Simulation summary

Within GGA-PBEsol, the (100) BaSr$_{3}$Pd surface (I4mm) (t$_{film}$ = 6.0 Å) is found to have a WF of 2.45 eV. the (11-20) BaSr$_{2}$Ca$_{4}$ surface (P3m1) (t$_{film}$ = 10.0 Å) was studied in GGA-PBEsol, where its WF equals 2.62 eV. A sheet of HfPbS$_{2}$Te$_{2}$ was studied in HSE06 (remark: doubtful: this k-mesh is coarse for a metal), where its WF equals 5.85 eV. The (001) surface of YZrGe (I4/mmm) (7.9 Å film) was studied in HSE06, where its WF equals 2.75 eV. Within optB88-vdW, the (100) BaMnCoP$_{2}$ surface (I-4m2) (t$_{film}$ = 7.6 Å) is found to have a WF of 3.38 eV. the (100) LaPdCuSn$_{2}$ surface (P4/nmm) (t$_{film}$ = 4.5 Å) was studied in GGA-PBEsol, where its WF equals 4.15 eV. The (100) surface of HfTa4Si3 (I4/mcm) (10.0 Å film) was studied in HSE12s, where its WF equals 4.58 eV. Within optB88-vdW, the (100) Sr$_{3}$Cu$_{2}$Ga$_{7}$ surface (C2/m) (t$_{film}$ = 13.7 Å) is found to have a WF of 2.83 eV. Within r²SCAN, the (11-20) surface of Zr2SbP (P63/mmc) (3.8 Å film) is found to have a WF of 4.63 eV. the (001) BaAg$_{4}$As$_{2}$ surface (P4$_{2}$/mnm) (t$_{film}$ = 10.7 Å) was studied in HISS, where its WF equals 4.12 eV. Within r²SCAN+SOC, the (110) CaY$_{3}$Bi$_{4}$ surface (P2/c) (t$_{film}$ = 11.2 Å) is found to have a WF of 4.06 eV. The (100) surface of Ni3Ge (I4/mmm) (7.2 Å film) was studied in HSE06, where its WF equals 4.72 eV. The (110) surface of Hf4CuZn (P4/mmm) (8.9 Å film) was studied in TM, where its WF equals 4.19 eV. the (100) Pd$_{5}$Zn$_{2}$Si surface (Pbam) (t$_{film}$ = 13.4 Å) was studied in HSE06, where its WF equals 4.48 eV. Within LDA, the (11-20) surface of Ti3VAl2N2 (P3m1) (7.3 Å film) is found to have a WF of 3.50 eV. Within BEEF-vdW, the (100) NbNi$_{4}$ surface (Imma) (t$_{film}$ = 7.6 Å) is found to have a WF of 4.87 eV.